Q: What does PBE0-D3(BJ) on r2SCAN+rVV10 geometries give for the reaction B-O + HF → B-F + H-O of one molecule with one B-O bond in BPSG dielectric containing three boron and two phosphorus atoms per 14 silicon atoms (represented by Si$_{28}$B$_6$P$_4$O$_{75}$) (for cleavage of an individual 1.36 Å B–O bond chosen for a low-lying transition state, target B bearing 3 O, departing O shared by 1 B and 1 Si, bridging angle 139°) (remark: barely checked against measurements; the glass is a bond-switching model; probably about 0.2 eV too low, to judge by coupled cluster on molecules; the attacked bond doesn't fully break)?
A: The TS energy (relative to the isolated molecule and bare glass) is 0.67 eV and the activation energy E$_a$ from the lowest-energy pre-reaction state at the bond is 1.00 eV.

Q: What does a mean-field microkinetic model on r2SCAN+rVV10//rev-vdW-DF2 (worse than guessing on published processes) give for thermal ALD of Mo on Mo(321) from MoCp(CO)2(NO), then H2 (doses: 10 Pa for 2 s then 100 Pa for 10 s, with 5 s purges) (remark: this model missed its lab check; every site acts as a step edge in the model; the model has no sink for the precursor's carbon, so any that stays limits growth; saturation is unsure, as dense layers rebuild the surface; no growth of Mo, with solid MoC favoured; that may be false, as this functional puts deposition too far uphill)?
A: The net number of Mo atoms deposited per unit area per cycle at 100 °C is 0.00 atoms/nm² and the net number of Mo atoms deposited per unit area per cycle at 200 °C is 0.00 atoms/nm².

Task: estimate the DFT-HSE06 result for a Si vacancy near the interface of coherently strained Si$_{0.5}$Ge$_{0.5}$ on a Si(001) substrate (0.7 Å into Si$_{0.5}$Ge$_{0.5}$ from interface 1, local environment 2 Ge + 2 Si) (remark: one site in one model; this method missed its lab check).
Answer: vertical transition level relative to the valence band maximum of Si$_{0.5}$Ge$_{0.5}$, q = 0 → -1 0.43 eV, Franck-Condon shift in the final state of the 0 → -1 charge transition 0.16 eV, vertical transition level relative to the valence band maximum of Si$_{0.5}$Ge$_{0.5}$, q = -1 → 0 0.13 eV, Franck-Condon shift in the final state of the -1 → 0 charge transition 0.15 eV and configuration coordinate displacement ΔQ for the 0/-1 transition 2.9 amu^½ Å

Task: estimate the HSE06 ΔSCF on r2SCAN geometries result for an O atom (of a hydroxyl; neighbours Zn at 2.11 Å (which has 4 O), In at 2.26 Å (6 O), In at 2.28 Å (5 O); H at 0.977 Å; 0.98 Å from the defect) at interstitial H (charge +1; as a hydroxyl; nearest metals In at 2.6 Å, In at 2.7 Å, Zn at 2.9 Å, In at 2.9 Å and In at 3.1 Å) in amorphous oxide with a metal composition of In:Ga:Zn = 3:1:1 (remark: a learned potential made the glass; without the cell's charged background, about 0.2 eV higher per unit of positive charge).
Answer: O 1s core-level binding energy shift relative to the O average in the defect-free film 1.80 eV

Q: What does scalar-relativistic ωB97M-V give for a free pair of neutral lithium and scandium atoms (lowest-lying state found, unrestricted orbitals) (remark: unlike r2SCAN's)?
A: The net number of unpaired electrons at 0.15 Å is 2.

Task: estimate the transition-state theory on optB88-vdW//r2SCAN+rVV10 result for the reaction O-H* + MoO2Cl2 → O-MoO2Cl* + HCl at a full inhibitor layer of butanoic acid (bound by nPrCOOH + OH* → C4H7O2* + H2O; 3.4 per nm²) on amorphous SiO$_2$ surface with an OH density of 4.1 nm⁻² (1.45 nm² supercell, gas pressure 10 Pa) (remark: not checked against measurements; an unconfirmed saddle; one patch of a glass that a learned potential made; the separated products may be too high; the slab has a lower form; with estimated vibrations).
Answer: base-10 logarithm of the per-site net rate in s⁻¹ at 250 °C, assuming no competing reactions -8.0, base-10 logarithm of the per-site net rate in s⁻¹ at 400 °C, assuming no competing reactions -6.4 and base-10 logarithm of the per-site net rate in s⁻¹ at 550 °C, assuming no competing reactions -5.4

Q: What does r2SCAN+rVV10 give for H2O adsorbed on a full inhibitor layer of acetic acid (bound by AcOH → C2H3O2* + ½ H2; 7.6 per nm²) on pristine Ru(0001) (1.57 nm² periodic slab model) (remark: this method missed its lab check on layers' densities and losses; includes a rearrangement of the surface)?
A: The energy change on adsorption of the intact molecule (negative if bound) is -0.72 eV.

Q: What does a mean-field microkinetic model on rev-vdW-DF2 (worse than guessing on published processes) give for thermal ALD of Ir on Ir(111) from Ir(EtCp)(chd), then chd (doses: 10 Pa for 2 s then 100 Pa for 10 s, with 5 s purges, chd: 1,3-cyclohexadiene) (remark: this model missed its lab check; the model has no sink for the precursor's carbon, so any that stays limits growth; no growth of Ir; that may be false, as this functional puts deposition too far uphill)?
A: The net number of Ir atoms deposited per unit area per cycle at 100 °C is 0.00 atoms/nm² and the net number of Ir atoms deposited per unit area per cycle at 200 °C is 0.00 atoms/nm².

Task: estimate the DFT-r2SCAN result for O at the coincidence interface of Cu(111) with Ti(0001) (substituting for Cu 1.3 Å from the interface plane, towards the Ti, one solute atom per 0.66 nm², matched at 4:3 surface cells, rotated by 30°, Ti strained by -0.6% and -0.6%) (remark: not checked against measurements; an idealized interface, with no sites tried inside the Ti; the solute relaxes over 1 Å off that site).
Answer: solute binding energy relative to an interstitial site in bulk Cu, negative if bound -3.52 eV

Task: estimate the transition-state theory on ωB97M-V//r2SCAN+rVV10 result for the reaction O-H* + BuCHCH2 → O-(BuCHCH2·H)* (BuCHCH2 = 1-hexene) on amorphous HfO$_2$ surface with an OH density of 6.7 nm⁻² (1.19 nm² supercell, gas pressure 10 Pa) (remark: r2SCAN+rVV10 missed its lab check on sticking probabilities; includes a surface proton's move; one patch of a glass that a learned potential made).
Answer: log10 k$_r$ (reverse reaction, k$_r$ in s⁻¹) at 250 °C -3.4

Task: estimate the harmonic transition-state theory on RPBE//rev-vdW-DF2 result for CH$_2$CHCH* → CH$_2$CHC* + H* on Co/Si-terminated CoSi(100).
Answer: log10 k$_{fwd}$ (s⁻¹) at 200 °C 2.9, log10 k$_{fwd}$ (s⁻¹) at 300 °C 4.7, log10 k$_{fwd}$ (s⁻¹) at 400 °C 6.0 and log₁₀(k_−1/s⁻¹), reverse step, per site with θ = 1 for each reacting adsorbate, T = 300 °C 8.8

Task: estimate the DFT-r2SCAN result for GaAs (F-43m) with Si on 3.7% of the Ga sites (8.1×10²⁰ cm⁻³) (periodic array of neutral dopants, at the undoped r2SCAN lattice, site symmetry -43m) (remark: not checked against measurements).
Answer: average bond length around Si 2.405 angstrom, magnitude of the Si off-centring from the lattice site 0.00 angstrom and mean undoped-host bond length at the substitution site 2.454 angstrom

Q: What does transition-state theory on rev-vdW-DF2//r2SCAN+rVV10 give for the reaction Mo(C6H6)2 → Mo(C6H6)* + C6H6 on Cu2O(100) with 5.6 bridging OH per nm² (a model of copper's native oxide) (1.43 nm² cell, gas at 10 Pa) (remark: this method missed its lab check on sticking probabilities; a higher saddle may lie on the way; a lower path may exist; a structure isn't fully relaxed; an unconfirmed saddle; its electronic state is in doubt; with estimated vibrations)?
A: The log10 of the reaction probability per impingement at T = 250 °C is -12.3.

Task: estimate the LC-ωPBE-D3(BJ)/SMD//B3LYP-D4 result for the aqueous cleavage of the Ge-H bond of Ge(SiH3)(OH)2-H (a cluster model of SiGe) by HF2⁻ (3 further explicit waters, etchant at 1 mol/L, associative path) (remark: this method missed its lab check; ωB97M-V's barriers for Ge and SiGe are far above those from measured etch rates).
Answer: effective activation Gibbs energy at 25 °C (maximum rise above the lowest preceding minimum, reactants included) 118.0 kJ/mol and log10 of the Eyring rate constant per bond (s⁻¹) at 25 °C and 1 M etchant -7.9

Q: What does ωB97M-V//PBE0-D3(BJ) give for the gas-phase reaction VH4 + H2O → VH3(OH) + H2 (remark: not checked against measurements)?
A: The ΔH$_{rxn}$ at 298 K is -173.2 kJ/mol, the free energy change ΔG for the reaction at 298 K, 1 bar is -170 kJ/mol, the free energy change ΔG for the reaction at 500 K, 1 bar is -169 kJ/mol and the free energy change ΔG for the reaction at 700 K, 1 bar is -168 kJ/mol.

Q: What does r2SCAN + T-matrix give for the Li interstitial (Li$_{\mathrm{i}}$) in β-trisilicon tetranitride (P6$_3$/m, #176) (defect charge of +1) (remark: not checked against measurements; the defect's scattering is probably a little low; a weak resonance can come from the cell's size; this method makes the pure crystal's conductivity far too high; rough, as an atom is too loosely held to be harmonic)?
A: The resonant frequency of phonon–defect scattering is 3.2 THz.

Task: estimate the HSE06 on r2SCAN geometries result for an O atom (of a hydroxyl; neighbours Ga at 1.88 Å (which has 5 O), Zn at 2.20 Å (5 O); H at 0.964 Å; 0.96 Å from the defect) at interstitial H (charge -1; as a hydroxyl; nearest metals Ga at 2.6 Å, Zn at 2.7 Å, Ga at 3.1 Å, Ga at 3.2 Å and Ga at 3.3 Å) in amorphous ternary oxide containing gallium and zinc in a mole ratio of 5 to 1 (remark: such values missed their lab check; a learned potential made the glass; metals trap two of the electrons, and in HSE06 such forms are almost never as stable as charge +1; includes a lasting rearrangement of the glass).
Answer: electric quadrupole coupling constant C_Q of the O-17 nucleus -7.07 MHz and asymmetry parameter η of the electric field gradient tensor 0.35

Q: What does optB88-vdW//r2SCAN+rVV10 give for the reaction Ru(tmm)(CO)3 → Ru(tmm)(CO)2* + CO* (Ru(tmm)(CO)3 = tricarbonyl(trimethylenemethane)ruthenium) at a full inhibitor layer of ethanol (bound by EtOH → C2H5O* + ½ H2; 4.2 per nm²) on pristine Pt(111) (1.67 nm² periodic slab model) (remark: not checked against measurements; the reference layer relaxed to a lower form)?
A: The final-state energy with products adsorbed, relative to reactants at infinite separation is 0.21 eV.

Q: What does r2SCAN+rVV10//rev-vdW-DF2 give for the reaction Rh(acac)3* + H* → Rh(acac)2* + Hacac* on Si-terminated MnP-type RhSi(011) (axes b < a < c) (Hacac: acetylacetone (enol), acac: acetylacetonate) (remark: this method puts whole depositions too far uphill)?
A: The reaction energy for separately adsorbed reactants and products is -2.78 eV.

Q: What does RPBE give for gallium monoarsenide (GaAs) (F-43m, #216) (under (110)[001] shear, all other stress components relaxed) (remark: the same calculation in r2SCAN missed its lab check)?
A: The ideal shear strength (ISS) taken as the first peak in true stress is 10.5 GPa.

Task: estimate the DFT-r2SCAN result for a Ta-for-Ti substitution (TaTi) in dititanium nitride (Ti$_2$N) (P4$_2$/mnm, #136).
Answer: μ(Ta) 0.0 μB, relaxation volume 1.8 Å³ and shortest Ta-N interatomic distance 2.10 angstrom

Q: What does DFT-HSE06 give for N on O's site with added H near the interface of amorphous Al2O3 on amorphous InGaZnO4 (2.5 Å into the amorphous InGaZnO4 from interface 1) (remark: one site in one model; the passivant doesn't stay bonded at the defect)?
A: The total spin moment in charge state +4 is 2 μB and the maximum Hirshfeld spin moment on a single atom (N), charge state +4 is 1.19 μB.

Q: What does RPBE//rev-vdW-DF2 give for HCN adsorbate on Mo$_5$Si$_3$(110), Si-terminated (remark: the same calculation in rev-vdW-DF2 missed its lab check on binding energies)?
A: The adsorption free energy in the harmonic approximation at 200 °C and 10 Pa is 0.37 eV, the adsorption free energy in the harmonic approximation at 300 °C and 10 Pa is 0.63 eV and the adsorption free energy in the harmonic approximation at 400 °C and 10 Pa is 0.88 eV.

Q: What does rev-vdW-DF2 give for Sb_Al in the topmost plane of θ-CuAl$_2$(001) (Al termination) (remark: this method missed its lab check on pure metals)?
A: The substitution energy of Sb for Al (Sb referenced to gas-phase SbH$_3$ minus 3/2 H$_2$, Al to solid Al) is -1.76 eV and the energy of the impurity at this site relative to the same kind of site 4.7 Å deep (negative means more stable here) is -1.21 eV.